Calculated properties

With DFT (r2SCAN), we obtain for trigonal PdPtAl₃ in P3m1 a unscreened plasma energy of free electrons of 5.59 eV, a least unscreened plasma energy over polarisations of 4.47 eV, a lowest plasmon of 17.34 eV, a sunlight absorbed by an opaque piece of 46 %, a daylight through a 10 nm film of 28 % and a width of hyperbolic range of 0.00 eV.
Calculations on tetragonal MgAg₄Al₂ in I4/mmm with DFT (r2SCAN) yield a unscreened plasma energy of free electrons of 6.71 eV, a least unscreened plasma energy over polarisations of 6.38 eV, a lowest plasmon of 8.73 eV, a plasmonic quality −ε1/ε2 at 633 nm of 0.44, a sunlight absorbed by an opaque piece of 28 % and a daylight through a 10 nm film of 20 %.
With DFT (r2SCAN), we obtain for cubic CoIn₄ in Im-3m a unscreened plasma energy of free electrons of 6.65 eV, a lowest plasmon of 12.01 eV, a sunlight absorbed by an opaque piece of 34 %, a daylight through a 10 nm film of 17 % and a mean interband ε2 from 800 to 2500 nm of 19.
Calculations on tetragonal ZrPd₆Te in P4/mmm with DFT (r2SCAN) yield a unscreened plasma energy of free electrons of 3.74 eV, a least unscreened plasma energy over polarisations of 3.30 eV, a lowest plasmon of 12.08 eV, a sunlight absorbed by an opaque piece of 45 %, a daylight through a 10 nm film of 18 % and a width of hyperbolic range of 0.00 eV.
Calculations on orthorhombic TaPdP₂ in Pnma with DFT (r2SCAN) yield a unscreened plasma energy of free electrons of 3.02 eV, a least unscreened plasma energy over polarisations of 2.42 eV, a lowest plasmon of 20.72 eV, a sunlight absorbed by an opaque piece of 46 %, a daylight through a 10 nm film of 25 % and a width of hyperbolic range of 0.00 eV.
With DFT (r2SCAN), we obtain for tetragonal CuAu₆Zn in P4/mmm a unscreened plasma energy of free electrons of 7.49 eV, a plasmonic quality −ε1/ε2 at 633 nm of 3.0, a sunlight absorbed by an opaque piece of 22 %, a daylight through a 10 nm film of 55 %, a width of hyperbolic range of 0.00 eV and a mean interband ε2 from 800 to 2500 nm of 26.
Calculations on rhombohedral Cu₂ZnSi in R-3m with DFT (r2SCAN) yield a unscreened plasma energy of free electrons of 6.72 eV, a least unscreened plasma energy over polarisations of 6.14 eV, a lowest plasmon of 16.60 eV, a plasmonic quality −ε1/ε2 at 633 nm of 0.81, a sunlight absorbed by an opaque piece of 26 % and a daylight through a 10 nm film of 15 %.
Calculations on orthorhombic Y₄RhSe₃ in Cmmm with DFT (r2SCAN) yield a unscreened plasma energy of free electrons of 2.93 eV, a least unscreened plasma energy over polarisations of 2.62 eV, a lowest plasmon of 1.72 eV, a width of clear window above plasmon of 0.00 eV, a sunlight absorbed by an opaque piece of 59 % and a daylight through a 10 nm film of 48 %.
With DFT (r2SCAN), we obtain for tetragonal Ti₂P in I4/mmm a unscreened plasma energy of free electrons of 3.75 eV, a least unscreened plasma energy over polarisations of 2.48 eV, a lowest plasmon of 19.21 eV, a plasmonic quality −ε1/ε2 at 633 nm of 0.27, a sunlight absorbed by an opaque piece of 42 % and a daylight through a 10 nm film of 30 %.
With DFT (r2SCAN), we obtain for orthorhombic La₃Zn₂Al₉ in Immm a unscreened plasma energy of free electrons of 3.63 eV, a least unscreened plasma energy over polarisations of 3.43 eV, a lowest plasmon of 13.56 eV, a plasmonic quality −ε1/ε2 at 633 nm of 0.13, a sunlight absorbed by an opaque piece of 35 % and a daylight through a 10 nm film of 16 %.
With DFT (r2SCAN), we obtain for NbVAs in Pnma a unscreened plasma energy of free electrons of 3.81 eV, a least unscreened plasma energy over polarisations of 3.60 eV, a lowest plasmon of 21.37 eV, a plasmonic quality −ε1/ε2 at 633 nm of 0.11, a sunlight absorbed by an opaque piece of 39 % and a daylight through a 10 nm film of 22 %.
With r2SCAN+rVV10, we obtain for Sr4Bi2Sb in I-42d a unscreened plasma energy of free electrons of 1.67 eV, a lowest plasmon of 11.86 eV, a sunlight absorbed by an opaque piece of 69 %, a daylight through a 10 nm film of 55 %, a width of hyperbolic range of 0.00 eV and a mean interband ε2 from 800 to 2500 nm of 8.1.
Calculations on orthorhombic Sc₂NiCuGa₄ in Amm2 with DFT (r2SCAN) yield a unscreened plasma energy of free electrons of 3.48 eV, a least unscreened plasma energy over polarisations of 2.58 eV, a lowest plasmon of 14.69 eV, a sunlight absorbed by an opaque piece of 45 %, a daylight through a 10 nm film of 22 % and a width of hyperbolic range of 0.00 eV.
Calculations on tetragonal Na₂MgCrH₆ in P4/mmm with DFT (r2SCAN) yield a unscreened plasma energy of free electrons of 2.66 eV, a least unscreened plasma energy over polarisations of 0.09 eV, a lowest plasmon of 1.90 eV, a width of clear window above plasmon of 2.64 eV, a sunlight absorbed by an opaque piece of 69 % and a daylight through a 10 nm film of 94 %.
With r2SCAN+rVV10, we obtain for tetragonal Ba₅SnI₄ in I4/m a unscreened plasma energy of free electrons of 2.82 eV, a least unscreened plasma energy over polarisations of 2.65 eV, a lowest plasmon of 10.14 eV, a sunlight absorbed by an opaque piece of 69 %, a daylight through a 10 nm film of 66 % and a width of hyperbolic range of 0.00 eV.
Calculations on tetragonal Sr₂Cu₃InGa₄ in P-4m2 with DFT (r2SCAN) yield a unscreened plasma energy of free electrons of 5.29 eV, a least unscreened plasma energy over polarisations of 4.29 eV, a lowest plasmon of 12.52 eV, a plasmonic quality −ε1/ε2 at 633 nm of 0.68, a sunlight absorbed by an opaque piece of 33 % and a daylight through a 10 nm film of 34 %.
With DFT (r2SCAN), we obtain for tetragonal Y₂TiPt₃Si₄ in P-4m2 a unscreened plasma energy of free electrons of 3.27 eV, a least unscreened plasma energy over polarisations of 1.12 eV, a lowest plasmon of 17.84 eV, a plasmonic quality −ε1/ε2 at 633 nm of 0.03, a sunlight absorbed by an opaque piece of 46 % and a daylight through a 10 nm film of 27 %.
Calculations on tetragonal Mg₂Pd₃Cu in P4/mmm with DFT (r2SCAN) yield a unscreened plasma energy of free electrons of 5.34 eV, a least unscreened plasma energy over polarisations of 4.60 eV, a plasmonic quality −ε1/ε2 at 633 nm of 0.71, a sunlight absorbed by an opaque piece of 32 %, a daylight through a 10 nm film of 32 % and a width of hyperbolic range of 0.00 eV.
Calculations on perovskite-type ScRh₃B with DFT (r2SCAN) yield a unscreened plasma energy of free electrons of 3.68 eV, a lowest plasmon of 14.16 eV, a sunlight absorbed by an opaque piece of 47 %, a daylight through a 10 nm film of 14 % and a mean interband ε2 from 800 to 2500 nm of 16.
Calculations on rhombohedral Sc₂Rh₃In₂ in R-3m with DFT (r2SCAN) yield a unscreened plasma energy of free electrons of 4.25 eV, a least unscreened plasma energy over polarisations of 4.15 eV, a lowest plasmon of 12.39 eV, a sunlight absorbed by an opaque piece of 45 %, a daylight through a 10 nm film of 29 % and a width of hyperbolic range of 0.00 eV.
Calculations on rhombohedral SrCaCuAl in R3m with r2SCAN+rVV10 yield a unscreened plasma energy of free electrons of 3.96 eV, a least unscreened plasma energy over polarisations of 3.73 eV, a lowest plasmon of 10.40 eV, a plasmonic quality −ε1/ε2 at 633 nm of 1.4, a sunlight absorbed by an opaque piece of 31 % and a daylight through a 10 nm film of 56 %.
Calculations on Nb12Sn3Ge in Pmmm with DFT (r2SCAN) yield a unscreened plasma energy of free electrons of 2.97 eV, a least unscreened plasma energy over polarisations of 2.90 eV, a lowest plasmon of 19.44 eV, a sunlight absorbed by an opaque piece of 40 %, a daylight through a 10 nm film of 18 % and a width of hyperbolic range of 0.00 eV.
With r2SCAN+U, we obtain for cubic KMg₄Mn₆O₁₅ in Im-3m a unscreened plasma energy of free electrons of 2.42 eV, a lowest plasmon of 1.35 eV, a width of clear window above plasmon of 0.00 eV, a sunlight absorbed by an opaque piece of 75 %, a daylight through a 10 nm film of 90 % and a mean interband ε2 from 800 to 2500 nm of 3.4.
Calculations on orthorhombic Ta₃Mn in Immm with DFT (r2SCAN) yield a unscreened plasma energy of free electrons of 5.63 eV, a least unscreened plasma energy over polarisations of 4.58 eV, a lowest plasmon of 15.21 eV, a plasmonic quality −ε1/ε2 at 633 nm of 0.03, a sunlight absorbed by an opaque piece of 37 % and a daylight through a 10 nm film of 14 %.
With DFT (r2SCAN), we obtain for W3Mo5 in Im-3m a unscreened plasma energy of free electrons of 7.43 eV, a lowest plasmon of 15.60 eV, a sunlight absorbed by an opaque piece of 35 %, a daylight through a 10 nm film of 16 % and a mean interband ε2 from 800 to 2500 nm of 28.
Calculations on hexagonal DyNiSn in P-62m with DFT (r2SCAN) yield a unscreened plasma energy of free electrons of 2.89 eV, a least unscreened plasma energy over polarisations of 2.42 eV, a lowest plasmon of 14.69 eV, a plasmonic quality −ε1/ε2 at 633 nm of 0.01, a sunlight absorbed by an opaque piece of 46 % and a daylight through a 10 nm film of 27 %.
Calculations on orthorhombic LaAuAl in Imm2 with DFT (r2SCAN) yield a unscreened plasma energy of free electrons of 2.98 eV, a least unscreened plasma energy over polarisations of 2.67 eV, a lowest plasmon of 12.27 eV, a sunlight absorbed by an opaque piece of 44 %, a daylight through a 10 nm film of 25 % and a width of hyperbolic range of 0.00 eV.
Calculations on monoclinic TiPd₂Au₆ in C2/m with DFT (r2SCAN) yield a unscreened plasma energy of free electrons of 3.85 eV, a least unscreened plasma energy over polarisations of 3.78 eV, a plasmonic quality −ε1/ε2 at 633 nm of 0.15, a sunlight absorbed by an opaque piece of 36 %, a daylight through a 10 nm film of 13 % and a width of hyperbolic range of 0.00 eV.
With DFT (r2SCAN), we obtain for CoGa2Al6 in P-62m a unscreened plasma energy of free electrons of 6.45 eV, a least unscreened plasma energy over polarisations of 4.93 eV, a lowest plasmon of 16.39 eV, a plasmonic quality −ε1/ε2 at 633 nm of 0.10, a sunlight absorbed by an opaque piece of 32 % and a daylight through a 10 nm film of 9 %.
With DFT (r2SCAN), we obtain for ScTa3C4 in Cmmm a unscreened plasma energy of free electrons of 5.86 eV, a least unscreened plasma energy over polarisations of 5.57 eV, a lowest plasmon of 22.73 eV, a sunlight absorbed by an opaque piece of 44 %, a daylight through a 10 nm film of 51 % and a width of hyperbolic range of 0.00 eV.
With DFT (r2SCAN), we obtain for tetragonal Ba₄Mg₃Ag in P4/mmm a unscreened plasma energy of free electrons of 3.74 eV, a least unscreened plasma energy over polarisations of 3.64 eV, a lowest plasmon of 8.50 eV, a sunlight absorbed by an opaque piece of 44 %, a daylight through a 10 nm film of 34 % and a width of hyperbolic range of 0.00 eV.
Calculations on orthorhombic NiRhZn₃ in Cmcm with DFT (r2SCAN) yield a unscreened plasma energy of free electrons of 4.64 eV, a least unscreened plasma energy over polarisations of 4.49 eV, a lowest plasmon of 13.80 eV, a plasmonic quality −ε1/ε2 at 633 nm of 0.29, a sunlight absorbed by an opaque piece of 39 % and a daylight through a 10 nm film of 27 %.